Simulation summary

Compound & Space group & System & Functional & Calculated band gap [eV] \\
\hline
CdPb$_{3}$TeS$_{3}$ & Pmmm & - & evGW@r²SCAN & 0.50 \\
CdSbP & C2 & +1.5% uniaxial deformation along [100], cell otherwise fixed & LAK & 0.64 \\